With r2SCAN+rVV10, we obtain for the Hf<sub>3</sub>AlN(010) surface (space group Cmcm, orthorhombic) a surface energy of 2.47 J m-2.
With r2SCAN+U+rVV10, we obtain for the Ni<sub>5</sub>O<sub>6</sub>(10-1) surface (space group C2/m, monoclinic) a surface energy of 1.14 J m-2.